{"formula": "Sr3PtP4", "sg": "Immm", "xc": "r2SCAN", "N(EF) [per eV per atom]": 0.18}
{"formula": "Tb2Co3Si5", "sg": "C2/c", "xc": "r2SCAN", "net magnetic moment excluding 4f moments [μB per formula unit]": 0.00}
{"formula": "Cs4AgAuO", "sg": "P21/m", "xc": "r2SCAN", "energy above hull (E_hull) [meV/atom]": 93, "cohesive energy [eV per atom]": 2.22, "D_calc [g/cm^3]": 4.47, "formation energy per atom including spin-orbit coupling [eV per atom]": -0.503}
{"formula": "Ba2MnTe2F2", "sg": "P-4m2", "xc": "r2SCAN+rVV10", "Ba 5p PDOS per atom integrated over occupied states": 6.0, "band center ε_5p − E_VBM of occupied Ba states [eV]": -12.52, "Mn 3d PDOS per atom integrated over occupied states": 5.4, "band center ε_3d − E_VBM of occupied Mn states [eV]": -2.72, "Te 5s PDOS per atom integrated over occupied states": 1.8, "band center ε_5s − E_VBM of occupied Te states [eV]": -10.01}
{"formula": "LiHgSCl", "sg": "R3m", "xc": "r2SCAN+rVV10", "minimum lithium–chlorine bond distance d_min [Å]": 2.45, "minimum mercury–sulfur bond distance d_min [Å]": 2.46, "minimum lithium–sulfur bond distance d_min [Å]": 2.46}
{"formula": "Y2Mg2Zn15", "sg": "R-3m", "xc": "r2SCAN", "hyperbolic window width [eV]": 0.00, "average interband ε₂ between 800 and 2500 nm": 49}
{"formula": "Sc4Bi3Sb", "sg": "P2/c", "xc": "r2SCAN+rVV10", "ρλ along the worst axis [×10⁻¹⁶ Ω m²]": 56.0}
{"formula": "CaY2O4", "sg": "Cmcm", "xc": "r2SCAN", "Bader volume averaged over Ca sites [Å³]": 12.2, "Bader volume averaged over Y sites [Å³]": 12.4, "Bader volume averaged over O sites [Å³]": 15.4}
{"formula": "C9H9N3O6RbS2V", "sg": "P-1", "xc": "r2SCAN+rVV10", "splitting of the top two valence bands [eV]": 0.19}
{"formula": "RuTa2(P2O7)3", "sg": "P21/c", "xc": "r2SCAN", "minimum phosphorus–oxygen bond distance d_min [Å]": 1.47, "minimum tantalum–oxygen bond distance d_min [Å]": 1.95, "minimum ruthenium–oxygen bond distance d_min [Å]": 2.09}
{"formula": "churchite-(Y) (YPO4·2H2O)", "xc": "r2SCAN+rVV10", "Bader volume averaged over Y sites [Å³]": 12.0, "Bader volume averaged over H sites [Å³]": 1.5, "Bader volume averaged over P sites [Å³]": 2.7, "Bader volume averaged over O sites [Å³]": 15.5}
{"formula": "AuIn", "sg": "Pnma", "experiment": "AuIn (phase not stated): band gap 0 eV (a metal, no gap)", "xc": "HSE06", "calculated energy gap [eV]": 0.00}